{"compound": "BaMg2AgAu", "space_group": "I4mm, tetragonal", "method": "r2SCAN meta-GGA", "D(E_F) [per eV per atom]": 0.45}
{"compound": "MnRuAl2", "space_group": "P4/mmm, tetragonal", "method": "r2SCAN meta-GGA", "D(E_F) [per eV per atom]": 0.23}
{"compound": "Ba3CaPt2O9", "space_group": "P-3m1, trigonal", "method": "r2SCAN meta-GGA", "D(E_F) [per eV per atom]": 0.50}
{"compound": "Ru2BrCl5", "space_group": "Pmmn, orthorhombic", "method": "r2SCAN+rVV10", "D(E_F) [per eV per atom]": 0.58}
{"compound": "Hf4GaC3", "space_group": "P63/mmc, hexagonal", "method": "r2SCAN meta-GGA", "D(E_F) [per eV per atom]": 0.15}
{"compound": "TaNiCuAl", "space_group": "F-43m, cubic", "method": "r2SCAN meta-GGA", "D(E_F) [per eV per atom]": 0.43}
{"compound": "HfTiMoRh", "space_group": "P4mm, tetragonal", "method": "r2SCAN meta-GGA", "D(E_F) [per eV per atom]": 0.78}
{"compound": "La2GeS5", "space_group": "Pbam, orthorhombic", "method": "r2SCAN meta-GGA", "D(E_F) [per eV per atom]": 0.043}
{"compound": "CaMg8Ni4", "space_group": "I4/mmm, tetragonal", "method": "r2SCAN meta-GGA", "D(E_F) [per eV per atom]": 0.46}
{"compound": "Fe3Co", "space_group": "C2/m, monoclinic", "method": "r2SCAN meta-GGA", "D(E_F) [per eV per atom]": 0.34}
{"compound": "Pt12In3Ga", "space_group": "P4/mmm, tetragonal", "method": "r2SCAN meta-GGA", "D(E_F) [per eV per atom]": 0.76}
{"compound": "Au5As", "space_group": "P4/mmm, tetragonal", "method": "r2SCAN meta-GGA", "D(E_F) [per eV per atom]": 0.29}
{"compound": "Pt2Zn", "space_group": "P2/m, monoclinic", "method": "r2SCAN meta-GGA", "D(E_F) [per eV per atom]": 0.48}
{"compound": "G-phase Ti6Ni16Si7", "method": "r2SCAN meta-GGA", "D(E_F) [per eV per atom]": 0.58}
{"compound": "VMnB4", "space_group": "P6/mmm, hexagonal", "method": "r2SCAN meta-GGA", "D(E_F) [per eV per atom]": 0.30}
{"compound": "ScMgRh5P2", "space_group": "P4/mmm", "method": "r2SCAN meta-GGA", "D(E_F) [per eV per atom]": 0.67}
{"compound": "Pr8CoGa3", "space_group": "P63mc", "method": "r2SCAN meta-GGA", "D(E_F) [per eV per atom]": 0.28}
{"compound": "La5AuIn2", "space_group": "Pbam, orthorhombic", "method": "r2SCAN meta-GGA", "D(E_F) [per eV per atom]": 1.09}
{"compound": "Fe2Pd3Cu3", "space_group": "Immm, orthorhombic", "method": "r2SCAN meta-GGA", "D(E_F) [per eV per atom]": 0.51}
{"compound": "Y2Co3Al14", "space_group": "P63/mmc, hexagonal", "method": "r2SCAN meta-GGA", "D(E_F) [per eV per atom]": 0.36}
{"compound": "Li2CrTiSe4", "space_group": "P2/m, monoclinic", "method": "r2SCAN meta-GGA", "D(E_F) [per eV per atom]": 0.28}
{"compound": "Mg3RhGa4", "space_group": "C2/m, monoclinic", "method": "r2SCAN meta-GGA", "D(E_F) [per eV per atom]": 0.29}
{"compound": "Tl2AgF6", "space_group": "P42/mnm, tetragonal", "method": "r2SCAN meta-GGA", "D(E_F) [per eV per atom]": 0.14}
{"compound": "MgPt5Si", "space_group": "P4/mmm", "method": "r2SCAN meta-GGA", "D(E_F) [per eV per atom]": 0.60}